Calculated properties

According to B3LYP-D4/C-PCM with no outer waters, PtCl3(OH)²⁻ (aq) (square planar, singlet) has a highest harmonic frequency of 3757 1/cm.
At the B3LYP-D4/C-PCM with no outer waters level, the aqueous species MoF4(OH)(H2O)⁻ (octahedral, triplet) shows a highest harmonic frequency of 3799 1/cm.
At the B3LYP-D4/C-PCM with no outer waters level, aqueous [ReO3(H3SiO4)(H2O)2] (distorted octahedral, singlet, ligand bound by 1 O, protonated at O ×3; ligand, in any protonation state: silicate) shows a highest harmonic frequency of 3820 1/cm.
According to B3LYP-D4/C-PCM with no outer waters, the hydrated C6H16NO3⁺ ion in solution (singlet, protonated at alcohol O ×3 and amine N; ligand, in any protonation state: triethanolamine) has a highest harmonic frequency of 3801 1/cm.
At the B3LYP-D4/C-PCM with no outer waters level, [Co(C2H4NO2)2(H2O)2]⁰(aq) (octahedral, quartet, ligand bound by 2 amine N and 2 carboxyl O; ligand, in any protonation state: glycinate) shows a highest harmonic frequency of 3833 1/cm.
According to B3LYP-D4/C-PCM with no outer waters, the aqueous species BF(OH)3⁻ (tetrahedral, singlet) has a highest harmonic frequency of 3822 1/cm.
According to B3LYP-D4/C-PCM with no outer waters, [VO(C2O4)(OH)(H2O)2]⁰(aq) (distorted octahedral, singlet, ligand bound by 2 carboxyl O; ligand, in any protonation state: oxalate) has a highest harmonic frequency of 3828 1/cm.
According to B3LYP-D4/C-PCM with no outer waters, the aqueous species CeF4(H2O)2⁻ (distorted octahedral, doublet) has a highest harmonic frequency of 3818 1/cm.
At the B3LYP-D4/C-PCM with no outer waters level, the monocation [Sn(H2PO4)(H2O)4]⁺ in water solution (roughly square pyramidal, singlet, ligand bound by 1 phosphoryl O, protonated at phosphoryl O ×2; ligand, in any protonation state: phosphate) shows a highest harmonic frequency of 3823 1/cm.
According to B3LYP-D4/C-PCM with no outer waters, aqueous [Cu(C2H3O2)(H2O)5]⁺ (octahedral, doublet, ligand bound by 1 carboxyl O; ligand, in any protonation state: acetate) has a highest harmonic frequency of 3842 1/cm.
At the B3LYP-D4/C-PCM with no outer waters level, aqueous [RuF2(OH)(H2O)3] (octahedral, doublet) shows a highest harmonic frequency of 3806 1/cm.
According to B3LYP-D4/C-PCM with no outer waters, aqueous [MoO2F4]²⁻ (octahedral, singlet) has a highest harmonic frequency of 944 1/cm.